Calculations on the gas-phase protolysis WH2Cp2 + N2H4 → WH(NH2NH)Cp2 + H2 with r²SCAN-D4//ωB97X-D3(BJ) (remark: the same calculation in ωB97M-V missed its lab check on transition metals' reaction enthalpies) yield an enthalpy change of the reaction at 298 K of 30.3 kJ/mol. Calculations on Pb–OH bond cleavage in gas-phase Pb(OH) with ωB97M-V//ωB97X-D3(BJ) (remark: not checked against measurements; an atom's spin-orbit lowering may be too small) yield a BDE(0 K) of 2.83 eV.